Computed values

compound, theory, remark, result
amorphous Ta0.82Zr0.18O2.41, r2SCAN+rVV10, a learned potential made the glass, harmonic specific heat at 500 K 0.368 J/(g K); harmonic specific heat at 600 K 0.381 J/(g K)
amorphous Mo51Si49, r2SCAN, a learned potential made the glass, harmonic specific heat at 100 K 0.179 J/(g K); harmonic specific heat at 150 K 0.257 J/(g K); harmonic specific heat at 200 K 0.303 J/(g K); harmonic specific heat at 250 K 0.331 J/(g K); harmonic specific heat at 300 K 0.349 J/(g K); harmonic specific heat at 400 K 0.369 J/(g K)
amorphous B0.7Al0.3OxNy (N/(N+O) = 0.32), r2SCAN+rVV10, a learned potential made the glass, harmonic specific heat at 500 K 1.17 J/(g K); harmonic specific heat at 600 K 1.27 J/(g K)
amorphous Co60Fe29Nb11, r2SCAN, a learned potential made the glass; some cells are partly ordered, harmonic specific heat at 100 K 0.224 J/(g K); harmonic specific heat at 150 K 0.301 J/(g K); harmonic specific heat at 200 K 0.339 J/(g K); harmonic specific heat at 250 K 0.360 J/(g K); harmonic specific heat at 300 K 0.372 J/(g K); harmonic specific heat at 400 K 0.385 J/(g K)
amorphous Sn0.57In0.2Ga0.14Al0.09O1.785, r2SCAN+rVV10, a learned potential made the glass, harmonic specific heat at 100 K 0.162 J/(g K); harmonic specific heat at 150 K 0.245 J/(g K); harmonic specific heat at 200 K 0.310 J/(g K); harmonic specific heat at 250 K 0.360 J/(g K); harmonic specific heat at 300 K 0.396 J/(g K); harmonic specific heat at 400 K 0.443 J/(g K)
amorphous As37Sb22Te41, r2SCAN+rVV10, a learned potential made the glass, harmonic specific heat at 100 K 0.182 J/(g K); harmonic specific heat at 150 K 0.207 J/(g K); harmonic specific heat at 200 K 0.217 J/(g K); harmonic specific heat at 250 K 0.223 J/(g K); harmonic specific heat at 300 K 0.226 J/(g K); harmonic specific heat at 400 K 0.229 J/(g K)
amorphous Ti0.75Bi0.25O1.875, r2SCAN+rVV10, a learned potential made the glass, harmonic specific heat at 100 K 0.186 J/(g K); harmonic specific heat at 150 K 0.284 J/(g K); harmonic specific heat at 200 K 0.360 J/(g K); harmonic specific heat at 250 K 0.417 J/(g K); harmonic specific heat at 300 K 0.459 J/(g K); harmonic specific heat at 400 K 0.512 J/(g K)
amorphous Al67La33 oxide, r2SCAN+rVV10, a learned potential made the glass, harmonic specific heat at 500 K 0.614 J/(g K); harmonic specific heat at 600 K 0.640 J/(g K)
amorphous Ta0.68Hf0.18Y0.14O2.27, r2SCAN+rVV10, a learned potential made the glass, harmonic specific heat at 100 K 0.131 J/(g K); harmonic specific heat at 150 K 0.191 J/(g K); harmonic specific heat at 200 K 0.237 J/(g K); harmonic specific heat at 250 K 0.272 J/(g K); harmonic specific heat at 300 K 0.299 J/(g K); harmonic specific heat at 400 K 0.333 J/(g K)
amorphous C0.83N0.09Si0.08 (2.609 g/cc), r2SCAN+rVV10, a learned potential made the glass, harmonic specific heat at 500 K 1.18 J/(g K); harmonic specific heat at 600 K 1.32 J/(g K)
amorphous Ga29Sb18Se29S24, r2SCAN+rVV10, a learned potential made the glass, harmonic specific heat at 500 K 0.334 J/(g K); harmonic specific heat at 600 K 0.337 J/(g K)
amorphous Si0.67La0.19Al0.14O1.835, r2SCAN+rVV10, a learned potential made the glass, harmonic specific heat at 500 K 0.728 J/(g K); harmonic specific heat at 600 K 0.770 J/(g K)